[DFT-r2SCAN] VMoIrSi (vanadium molybdenum iridium silicide) in F-43m: cell volume per atom = 13 A^3/atom
[DFT-r2SCAN] Zr-Fe-Ru compound Zr2FeRu in P4/mmm: cell volume per atom = 17 A^3/atom
[DFT-r2SCAN] Er2UO6 (erbium uranium oxide) in Immm: cell volume per atom = 12 A^3/atom
[DFT-r2SCAN] Cs4PbMg3F12 (cesium lead magnesium fluoride) in R-3m: cell volume per atom = 18 A^3/atom